Calculations on a two-dimensional crystal of ordered HfS0.5Se1.5 with r²SCAN yield an ionization potential of 6.01 eV.
With SG4, we obtain for the orthorhombic Al5PAsSb3 (100) surface (Imm2, orthorhombic) (8.4 Å thick film) an ionization potential of 4.70 eV.
Calculations on the (010) surface of Ga3Al2As4Sb (Cm) (8.2 Å film) with DFT-LDA yield an ionization potential of 5.10 eV.
Calculations on the tetragonal ZnSnBi2 (110) surface (I-42d, tetragonal) (4.6 Å thick film) with HSE12s yield an ionization potential of 4.77 eV.
Calculations on the (11-20) surface of SnGe3Se3Te (R3m) (4.0 Å film) with GGA-PBEsol yield an ionization potential of 4.80 eV.
Calculations on the (11-20) surface of LaScO3 (P-6m2) (17.8 Å film) with mBEEF yield an ionization potential of 5.31 eV.
Calculations on the orthorhombic BeZn4Se3Te2 (100) surface (Imm2, orthorhombic) (4.0 Å thick film) with r²SCAN yield an ionization potential of 5.58 eV.
With LDA+U, we obtain for the tetragonal SrCaTi2O6 (100) surface (I-42m, tetragonal) (5.4 Å thick film) an ionization potential of 5.69 eV.
With AM05, we obtain for the (100) surface of Rb2TlBr3 (Immm) (9.5 Å film) an ionization potential of 4.81 eV.
With r2SCAN+D3(BJ), we obtain for a two-dimensional crystal of rhombohedral SrI2 (R-3m, rhombohedral) (2 monolayers) an ionization potential of 7.05 eV.
With GGA-PBEsol, we obtain for the monoclinic SrAsH (110) surface (P2_1/m, monoclinic) (9.5 Å thick film) an ionization potential of 3.61 eV.
Calculations on the (001) surface of Pb2CdTe3 (Immm) (19.9 Å film) with HSE yield an ionization potential of 4.71 eV.